Calculated properties

Compound	Space group	Case	Theory	Remark	Result
ZrGeO4	Pmmm	-	DFT (r2SCAN)	-	calculated bandgap energy 1.6 eV
Ga5P2AsSb2	I-4m2	-	PET-OMat-S (machine-learned potential)	-	formation energy -0.2 eV/atom
CuNi5Si4	P4/mmm	-	N12	-	cell volume per atom 11 Å^3/atom
TaCs2OCl5	I4mm	-	MACE-MPA-0 (machine-learned potential)	-	lowest q = 0 optical phonon frequency ν_opt (minus sign if imaginary) -35.26 cm-1
Zn6SSeTe4	Cm	-	MACE-MPA-0 (machine-learned potential)	-	formation energy -0.5 eV/atom
AgC4N3	Ima2	external pressure of 2 GPa	HSE06+D3(BJ)	-	calculated minimum direct energy gap 4.657 eV
GaIn2SbN4	Amm2	-	DFT-PBEsol	-	cell volume per atom 15 Å^3/atom
TaCsAs2O8	C2/m	-	DFT-PBEsol	doubtful	directionally averaged hole effective mass (harmonic mean) 4.489 m_e
Al2CuAsSe2	I-4m2	-	MS-B86bl	-	directionally averaged hole effective mass (harmonic mean) 0.423 m_e
NbMo2WSe8	P3m1	-	r2SCAN+D3(BJ)	-	cell volume per atom 21 Å^3/atom
Hf2ZrVO8	P-42m	-	WC	-	net spin moment 0.1 Bohr magnetons per atom
Ga2CaSr2P4	P1	+1.5% strain applied along the [100] axis	DFT (r2SCAN)	-	me* 0.43 m_e